Simulation summary

| Crystal | Symmetry | Functional | G [GPa] | E-modulus [GPa] |
|---|---|---|---|---|
| rhombohedral Hf$_{3}$NH$_{3}$ | R3m | DFT-r2SCAN | 71 | 189 |